First-principles data

- cubic carbon (Fd-3m, no. 227), S-P pair (S_C–P_C): DFT (r2SCAN) (remark: P_C–S_C(+3) may not be converged) (+3/+2) thermodynamic transition level above the valence band edge 0.49 eV
- Pb₃Li₁₄Rb₂O₁₄ (Immm, #71), Ce dopant on a Pb site, 4i site at (0, 0, 0.23): r²SCAN with HSE06 band edges (+1/0) thermodynamic transition level above the valence band edge 0.79 eV, (+1/0) thermodynamic transition level below the conduction band edge 2.64 eV
- tetragonal Zn2CdMg2Te5 (I-4m2, no. 119), substitutional Co on the Mg site (Co_Mg): r²SCAN+rVV10 with HSE06 band edges (0/-1) thermodynamic transition level above the valence band edge 1.70 eV, (0/-1) thermodynamic transition level below the conduction band edge 0.62 eV
- chalcopyrite AgInSe2 (I-42d), In on Ag's site: r²SCAN+rVV10 with HSE06 band edges (remark: further charges may be stable) (+2/+1) thermodynamic transition level above the valence band edge 0.89 eV, (+2/+1) thermodynamic transition level below the conduction band edge 0.04 eV, (+1/0) thermodynamic transition level above the valence band edge 0.92 eV, (+1/0) thermodynamic transition level below the conduction band edge 0.01 eV
- monoclinic CaGeSiO5 (C2/c, no. 15), substitutional N on the O site (N_O), 8f site at (0.19, 0.43, 0.91): hybrid DFT (HSE06) (0/-1) thermodynamic transition level above the valence band edge 2.33 eV, (0/-1) thermodynamic transition level below the conduction band edge 3.39 eV
- trigonal Mg4Sb2O9 (P-3c1, no. 165), O monovacancy (V_O), 6f site at (0.29, 0, 0.25): r²SCAN with HSE06 band edges (+2/+1) thermodynamic transition level above the valence band edge 2.76 eV, (+2/+1) thermodynamic transition level below the conduction band edge 2.07 eV, (+1/0) thermodynamic transition level above the valence band edge 3.09 eV, (+1/0) thermodynamic transition level below the conduction band edge 1.73 eV, (0/-1) thermodynamic transition level above the valence band edge 4.72 eV, (0/-1) thermodynamic transition level below the conduction band edge 0.11 eV
- zinc monoxide, Cu-Cl pair (Cu_Zn–Cl_O): PBE0 (+1/0) thermodynamic transition level above the valence band edge 2.43 eV
- orthorhombic AlInZnO4 (Cmcm, no. 63), substitutional N on the O site (N_O), 8g (0.24, 0.51, 0.25): hybrid DFT (HSE06) (0/-1) thermodynamic transition level above the valence band edge 1.31 eV, (0/-1) thermodynamic transition level below the conduction band edge 2.02 eV